DFT results

- PtIn6Ga2O8 in Fm-3m: DFT-r2SCAN formation energy -1.7 eV/atom
- SrCeCu2O4 in C2/c: DFT-r2SCAN volume 17 Å³/atom
- NaGa2F7 in C2: DFT-r2SCAN density 4.20 g/cm³, energy above competing phases 9 meV/atom, cohesive energy 4.23 eV/atom
- LaYNi3 in Aem2: DFT-r2SCAN density 7.39 g/cm³, energy above competing phases 27 meV/atom, cohesive energy 4.70 eV/atom, states at Fermi level 0.77 per eV per atom